DFT results

At the optB88-vdW//rev-vdW-DF2 level, the reaction RuCl2(CO)3* → RuCl2(CO)2* + CO* on Ru(0001) (remark: the same calculation in rev-vdW-DF2 missed its lab check; it probably has a faster way to split; further bonds break past the saddle) shows an Ea from the adsorbed reactant of 0.20 eV and a transition-state energy relative to the gas-phase reactant of -4.54 eV. At the r²SCAN+rVV10 level, a 5-atom Ru cluster on β-Si3N4(10-10) with 4.5 NH2 and 4.5 NH per nm² (remark: this method missed its lab check; reactions weren't searched for, so a lower one may exist) shows a relative energy of the surface-bond-cleaving geometry versus the lowest-lying intact geometry of -0.90 eV. At the DFT-r2SCAN level, defect complex V_O + 2 H near the heterointerface of an amorphous HfO2 film on amorphous In2O3 (2.4 Å into the amorphous In2O3 from interface 1) (remark: one site in one model; a lower structure may be missing; the passivant doesn't stay bonded at the defect; a nearby site is lower; a lower state of another sort isn't counted; not checked against measurements) shows an E_bind(2 H) referenced to free atoms, positive for binding, at EF = EV of a-In2O3 of 8.07 eV, a binding energy of 2 H relative to free atoms (positive = bound), with the Fermi level at midgap of amorphous In2O3 of 6.94 eV and an energy released on binding 2 free H atoms, for EF = E_CBM of amorphous In2O3 of 5.82 eV. At the r²SCAN+rVV10 level, the reaction SiH4(g) → SiH3* + H* (dissociative adsorption; SiH3 goes to the P atom and H to the In atom) at two bonded surface atoms (bare In and bare P) on adsorbate-free InP(110) (1.47 nm² cell) shows a TS bond length of the new Si-P bond of 2.58 Å, a TS bond length of the new H-In bond of 1.97 Å, a saddle-point distance R(Si···H) of the bond broken in the reaction of 1.69 Å and a transition-state ν_imag (lower bound) of 336 cm⁻¹. At the DFT-HSE06 level, interstitial Ni in GeAsSe [Pnna] (remark: a lower state may be missing; a further charge may be stable; a charge may not be stable; this method missed its lab check) shows a most positive thermodynamically stable charge state of 2 e. At the DFT-r2SCAN level, V_Si near the SiO2/Si(001) interface, model 3 (4.8 Å into the Si from interface 2, at a site bonded to 4 Si, Fermi level at the VBM of Si, against Si) (remark: one site in one model; not converged with the cell's size; not checked against measurements) shows a ΔEf, charge state +2 of 3.58 eV. According to rev-vdW-DF2, the band of the C-C stretch of CH bonded to two C and Hf (mixed with the bend of CH bonded to two C and Hf; C-C stretch of CH3 bonded to C; the 3rd highest in wavenumber of 3 such; 2 modes per cell) at the reacting site after the step O-H* + Hf(MeCp)2Me(OMe) → O-Hf(MeCp)2(OMe)* + CH4 on SiO2(101) (α-cristobalite, 4.9 single silanols/nm²) (1.6 nm² cell) (remark: the product may have lower forms) has an average length of the stretching bonds of 1.423 Å. At the ωB97M-V/SMD//B3LYP-D4 with 12 explicit outer waters level, the aqueous equilibrium [Ga(OH)2(H2O)4]⁺ ⇌ [Ga(OH)3(H2O)2] + H2O + H⁺ (remark: this method missed its lab check; the method's mean absolute error on like measurements is 1.6 log units) shows a negative base-10 logarithm of the acid dissociation constant at 25 °C of 5.5 and a standard Gibbs free energy of reaction at 25 °C of 31.3 kJ/mol. According to RPBE-D3(0) on r²SCAN+rVV10 geometries, one He atom on free-standing pristine monolayer 1T-HfS2 (remark: r2SCAN+rVV10 missed its lab check on the few such cases measured; bonds of the sheet break open; partly strain, at r2SCAN+rVV10's lattice constant) has a potential energy at the permeation saddle point relative to infinite gas–sheet separation of 3.42 eV and a permeation barrier from the physisorbed state of 3.45 eV. According to rev-vdW-DF2, CHCHCHCHC adsorbed on Si-terminated tetragonal MoSi2(112) (remark: this method missed its lab check; the surface itself rearranges) has a formation energy ΔEf with respect to gaseous CH4 and H2 of 5.08 eV. According to r²SCAN on HSE06 geometries, Vac_Ge in zinc-blende GeSi [F-43m] (an ordered alloy, charge -3, spin 1/2, about C2v symmetry, nucleus: Si with 3 Ge at 2.47 to 2.56 Å and 1 Si at 2.73 Å, with the most spin, mean of 2 alike) (remark: a lower, rearranged state exists; the state is in doubt) has an atomic spin population (Voronoi partitioning) of 0.179 electrons. At the r²SCAN+rVV10 level, a single Mo adatom on bare GaAs(110) (remark: this method missed its lab check on barriers; the search for paths was incomplete; it may sink or react before it hops; a saddle lies slightly off the traced path; it lies within the top layers, so is no ordinary adatom; functionals disagree on its spin) shows an adatom migration barrier for hopping in the most favorable direction of 0.853 eV and an adatom migration barrier for hopping in the second most favorable direction of 1.680 eV. At the HSE06 ΔSCF on r²SCAN+rVV10 geometries level, an O atom (in C5H9O2; bonded to H and C; donating an H bond to O) of reacted acetylacetone (enol) (turned into C5H9O2 (with H from the slab, on Si)) on Si(110), with one H on each top Si atom (coverage 0.80 per nm²) (remark: not checked against measurements; other products may be lower) shows a core-level O 1s binding-energy shift (relative to O bonded to H and C in gaseous Hacac) of -0.94 eV. At the r²SCAN+rVV10 level, a free-standing (010) film of 6 cation layers cut from monoclinic (P21/c) ZrO2 (with 1 × (3 O replaced by 2 N) on each face per 27 Å² cell) (remark: the same calculation in HSE06 missed its lab check; the k-mesh can miss a band edge) shows an IP (bulk VBM, average of both sides) of 8.08 eV. At the r²SCAN ΔSCF on r²SCAN+rVV10 geometries level, a Co atom (bonded to 3 C and N, and to Si of the surface) of intact adsorbed Co(CO)3(NO) on bare CoSi2(111) slab whose topmost trilayer is Si–Co–Si (coverage 0.91 per nm²) (remark: its lab check passed, but had no case like this; at best metastable, as a reacted form is lower; less sure for a transition metal in a compound) shows a ΔEB(Co 2p3/2) relative to the substrate line of 1.30 eV, a Co 2p3/2 initial-state shift vs. the substrate line of 1.27 eV and a relaxation contribution to the Co 2p3/2 chemical shift with respect to the substrate peak of 0.03 eV. At the optB88-vdW//r²SCAN+rVV10 level, the reaction SiMe3(NEt2) → SiMe3* + NEt2* (SiMe3(NEt2) = (diethylamino)trimethylsilane) on bare W(110) (1.13 nm² cell) (remark: not checked against measurements) shows an energy of the adsorbed products relative to the separated reactants, with surface annealing of -1.94 eV. At the ωB97M-V//ωB97X-D3(BJ) level, the gas-phase dissociation HfCl2(OEt)⁺ → HfCl(OEt)⁺ + Cl (remark: not checked against measurements) shows a dissociation energy (T = 0 K) of 4.88 eV. According to r²SCAN+rVV10, the reaction Sn(CH3COO)4* + 4 H* (on O) → Sn vacancy holding 4 H + Sn(CH3COO)4(g) at a top Sn atom (originally bonded to 5 O) on bare rutile SnO2(110) (1.29 nm² cell) (remark: not checked against measurements; a state may be metastable; crowded by its periodic images; sensitive to the slab's thickness) has a desorption energy of the etching product of 3.52 eV. According to optB88-vdW//rev-vdW-DF2, the reaction Al(CH3)2(Cp)* → Al(CH3)2* + (Cp)* on Al-terminated Al3Ti(110) (remark: the same calculation in rev-vdW-DF2 missed its lab check; a reactant or product has no intact minimum) has a transition-state energy relative to the gas-phase reactant of -0.57 eV. According to ωB97M-V//ωB97X-D3(BJ), the gas-phase dissociative ionization e⁻ + nPrCOOH → CH3CH2CHC(O)OH + H⁺ + 2 e⁻ (parent molecule: butyric acid) has a minimum energy thermochemically required for the reaction at 0 K of 17.40 eV. According to PBE0-D3(BJ), gaseous [MoI4]2 (remark: a ground state's spin is unsure) has a shortest centre–ligand Mo–I bond length of 2.580 Å, a longest molybdenum-iodine distance from centre to ligand of 2.919 Å, an intrinsic atomic orbital charge on the central Mo of 0.64 e, a Q_Bader of the central Mo of 1.24 e and a through-space distance between the two central atoms of 4.144 Å. At the scalar-relativistic r²SCAN level, an isolated pair of neutral F and Se atoms (lowest electronic state found, relative to the separate atoms) (remark: not checked against measurements) shows a pair interaction energy at an interatomic distance of 0.15 Å of 10196.3 eV, a pair interaction energy at an interatomic distance of 0.2 Å of 5878.1 eV, a pair interaction energy at an interatomic distance of 0.25 Å of 3775.4 eV, a pair interaction energy at an interatomic distance of 0.3 Å of 2489.8 eV, a pair interaction energy at an interatomic distance of 0.35 Å of 1688.4 eV and a pair interaction energy at an interatomic distance of 0.4 Å of 1180.1 eV. At the transition-state theory on PBEsol with r²SCAN+rVV10's prefactor level, a single Cu adatom at an A step (with a square microfacet), with Sb in every second site of its edge, of Cu(111) (remark: the same calculation in r2SCAN+rVV10 missed its lab check on barriers; the adatom is metastable, as it's lower once it enters or rearranges the surface; the added element's arrangement is assumed) shows a step-edge diffusion hop rate per path along the lower side of the step at 25 °C of 1.9e+08 s⁻¹, a step-edge diffusion hop rate per path along the lower side of the step at 100 °C of 1.3e+09 s⁻¹, a step-edge diffusion hop rate per path along the lower side of the step at 250 °C of 1.2e+10 s⁻¹ and a step-edge diffusion hop rate per path along the lower side of the step at 400 °C of 4.3e+10 s⁻¹. According to DFT-r2SCAN, the recoil ejection of N from the surface of bare ZrN(100) (kick along the outward normal to the N atom, which has 5 N-Zr bonds to the surface and is outermost, 0.84 nm² cell at 0 K) has a mean length of its N-Zr bonds to the surface (before the kick) of 2.30 Å, a Bader charge on the kicked N atom before the kick of -1.91 e and a pre-recoil average Bader net charge of the zirconium atoms bonded to it of 1.95 e.